Computed values

According to DFT (r2SCAN), KCrP2S7 (C2) has a mean Bader charge (K) of 0.88 e, a mean Bader charge (Cr) of 1.42 e, a mean Bader charge (P) of 1.61 e and a mean Bader charge (S) of -0.79 e. At the DFT (r2SCAN) level, MnCu$_{4}$Al (Cmmm, #65) shows a mean Bader charge (Mn) of 0.63 e, a mean Bader charge (Cu) of -0.55 e and a mean Bader charge (Al) of 1.56 e. At the DFT (r2SCAN) level, double perovskite Ca$_{2}$MgTeO$_{6}$ shows a mean Bader charge (Ca) of 1.61 e, a mean Bader charge (Mg) of 1.77 e, a mean Bader charge (Te) of 3.45 e and a mean Bader charge (O) of -1.41 e. At the DFT (r2SCAN) level, Sc$_{5}$Mg$_{4}$Au (P4/mmm, #123) shows a mean Bader charge (Sc) of 1.08 e, a mean Bader charge (Mg) of -0.76 e and a mean Bader charge (Au) of -2.36 e. According to r2SCAN+rVV10, GaBi (P4/nmm, #129) has a mean Bader charge (Ga) of 0.13 e and a mean Bader charge (Bi) of -0.13 e. At the DFT (r2SCAN) level, Y$_{3}$PdZn$_{3}$ (Imm2, #44) shows a mean Bader charge (Y) of 1.55 e, a mean Bader charge (Pd) of -1.45 e and a mean Bader charge (Zn) of -1.06 e. At the r2SCAN+rVV10 level, TlIn$_{2}$GaSe$_{4}$ (I222, #23) shows a mean Bader charge (Tl) of 0.55 e, a mean Bader charge (In) of 0.89 e, a mean Bader charge (Ga) of 1.06 e and a mean Bader charge (Se) of -0.85 e. At the DFT (r2SCAN) level, Mg5Pt4Ag (P4/mmm) shows a mean Bader charge (Mg) of 1.61 e, a mean Bader charge (Pt) of -1.73 e and a mean Bader charge (Ag) of -1.15 e. At the DFT (r2SCAN) level, zircon-type HoVO$_{4}$ shows a mean Bader charge (Ho) of 2.28 e, a mean Bader charge (V) of 2.27 e and a mean Bader charge (O) of -1.14 e. According to DFT (r2SCAN), Ta$_{5}$Nb$_{4}$W (P4/mmm, #123) has a mean Bader charge (Ta) of 0.07 e, a mean Bader charge (Nb) of 0.11 e and a mean Bader charge (W) of -0.79 e. According to DFT (r2SCAN), RhAuGa$_{4}$ (Imma, #74) has a mean Bader charge (Rh) of -1.08 e, a mean Bader charge (Au) of -1.08 e and a mean Bader charge (Ga) of 0.54 e. According to r2SCAN+rVV10, CaPbSn$_{2}$Cl$_{8}$ (P$\bar{1}$, #2) has a mean Bader charge (Ca) of 1.61 e, a mean Bader charge (Pb) of 1.36 e, a mean Bader charge (Sn) of 1.36 e and a mean Bader charge (Cl) of -0.71 e.